Compound	Space group	Functional	Remark	Result
trigonal GaAl2SbP2	No. 156	PET-OMat-S+D3(BJ) (machine-learned potential)	-	elastic tensor component C44 27.74 GPa; Poisson's ratio (Voigt–Reuss–Hill average) 0.294; Vickers hardness H_V from an empirical formula 4.912 GPa; aggregate compressional wave velocity V_P 5.478 km/s; aggregate shear-wave velocity V_S 2.959 km/s; θ_D from elastic constants 346.3 K
hexagonal NaSnAs	No. 186	GGA-PBEsol	without LO-TO splitting	ω_max(Γ) 221 cm⁻¹
delafossite copper indium oxide	-	GGA-PBEsol	-	elastic tensor component C33 341.1 GPa; elastic tensor component C44 17.97 GPa; Poisson's ratio (Voigt–Reuss–Hill average) 0.374; aggregate compressional wave velocity V_P 5.369 km/s; aggregate shear-wave velocity V_S 2.406 km/s; θ_D from elastic constants 338.9 K
cubic LiMgPdSn	No. 216	PET-OMAD-S (machine-learned potential)	-	modulus of rigidity (Hill average) 34.66 GPa; Young's modulus (Voigt–Reuss–Hill average) 90.45 GPa; elastic tensor component C11 95.02 GPa; elastic tensor component C12 68.47 GPa; elastic tensor component C44 64.43 GPa; Poisson's ratio (Voigt–Reuss–Hill average) 0.305